formula & symmetry & case & theory & remark & result \\
\hline
ZnGaAlO$_{4}$ & Imma & - & hybrid DFT (HSE06) & - & computed E$_{g}$^dir 5.16 eV \\
Tl$_{2}$BiInSe$_{4}$ & R$\bar{3}$m & - & r2SCAN, of the electrons alone, at long wavelengths & - & linear birefringence 0.216; refraction index 3.648 \\
TiTaRe$_{2}$ & Fm$\bar{3}$m & - & DFT (r2SCAN) & - & ΔH$_{f}$ -0.51 eV per atom \\
Rb$_{2}$KAg$_{9}$Au$_{6}$ & P6/mmm & - & DFT (r2SCAN) & - & atomic volume 22.2 A^3/atom \\
Cd$_{5}$OS$_{4}$ & I$\bar{4}$m2 & - & hybrid DFT (HSE06) & - & computed E$_{g}$^dir 1.74 eV; bandgap calculated with spin–orbit coupling (SOC) 1.72 eV \\
tantalum monoboride & Pmma & - & a learned potential, harmonic, on a structure that the potential relaxed and DFT didn't & - & lowest zone-center optical phonon frequency (MLIP, imaginary shown as negative) 120 cm^-1; ω$_{max}$(Γ) (MLIP, no LO-TO splitting) 981 cm^-1; lowest phonon frequency at cell-doubling wavevectors from a machine-learning potential (negative if imaginary) -84 cm^-1; most negative phonon frequency (MLIP, 0 if no imaginary modes) -84 cm^-1; MLIP maximum phonon frequency 992 cm^-1 \\
K$_{2}$Mg$_{3}$Te$_{4}$ & P1 & - & r2SCAN+rVV10 & - & lowest Γ-point optical vibrational wavenumber 43 cm^-1; highest zone-centre vibrational frequency including the LO shift 319 cm^-1; mean wavenumber of the polar vibrational modes 83 cm^-1 \\
BaLa$_{2}$O$_{4}$ & Pnma & - & DFT (r2SCAN) & - & ΔH$_{f}$ -3.43 eV per atom \\
YTh2H6 & I4/mmm & - & DFT (r2SCAN) & - & ΔH$_{f}$ -0.65 eV per atom \\
Zn(OH)$_{2}$·H$_{2}$O & Cc & - & DFT (r2SCAN) & - & modulus of rigidity 16 GPa; E 44 GPa \\
CsTlZrSe$_{3}$ & P2$_{1}$/c & temperature: 300 & Boltzmann equation in PET-MAD, on a structure that the potential relaxed and DFT didn't & - & MLIP-BTE ⟨κ$_{lat}$⟩ at room temperature 0.46 W/m·K; phonon thermal conductivity in the direction of highest conductivity at room temperature from Boltzmann transport calculations with an ML potential 0.98 W/m·K; Boltzmann-transport lattice thermal conductivity κ$_{l}$ along the poorest-conducting direction at room temperature from a machine-learned force field 0.20 W/m·K; highest-to-lowest directional ratio of lattice thermal conductivity κ$_{l}$ at room temperature obtained by solving the BTE with a machine learning potential (MLP) 4.88; average isotopically pure lattice thermal conductivity at room temperature (BTE, machine-learning potential) 0.47 W/m·K; average phonon linewidth-to-frequency ratio at room temperature from the Boltzmann transport equation with a machine-learned interatomic potential 7.30 % \\
MgAu2O4 & C2221 & (131) surface & DFT (r2SCAN) & may be polar & γ$_{surf}$ 1.42 J/m2 \\